freestanding Hf0.5Zr0.5O2 membrane with (100) faces and 2 cation layers, derived from the polar oIII polymorph (Pca2_1), polar c axis, layer-by-layer Hf/Zr ordering, 2 adsorbed H2O per face per 26 Å² surface unit cell / r2SCAN+rVV10 (remark: not checked against measurements) / average cation–OH bond length for 2-fold coordinated OH on the negative polar surface 2.21 Å / average Bader charge of OH coordinated to 2 cations on the negatively polarized surface -0.70 e / d_avg(H2O–cation) for 1-coordinate H2O at the negative polar surface 2.34 Å / mean net charge from Bader analysis of H2O with 1 cation neighbour on the polarisation's negative face 0.01 e
isolated slab with 5 metal-atom layers built from bulk P21/c HfO2 in the (111) orientation, each surface carrying 5 added H2O per 49 Å² / r2SCAN+rVV10 (remark: not checked against measurements) / mean metal–ligand bond length of surface OH species attached to 2 metal centres 2.12 Å / mean Bader charge q_B of surface OH species shared by 2 metal centres -0.68 e / mean q_Bader of H2O at the surface (cation coordination number 0) -0.02 e / average bond length d_avg between surface H2O and its 1 coordinating cation 2.33 Å / average net charge from Bader analysis of surface H2O coordinated to 1 metal center 0.01 e
freestanding ZrO2 membrane with (111) faces and 5 cation layers, derived from the polar oIII polymorph (Pca2_1), polar c axis, coverage of 2 H2O per 46 Å² on each face / r2SCAN+rVV10 (remark: not checked against measurements; it may have no barrier to the lower form; only metastable) / avg. OH–cation bond length (CN 2, positive polar face) 2.16 Å / Bader charge averaged over OH species bonded to 2 cations at the surface with positive bound charge -0.69 e / avg. OH–cation bond length (CN 3, positive polar face) 2.32 Å / Bader charge averaged over OH species bonded to 3 cations at the surface with positive bound charge -0.70 e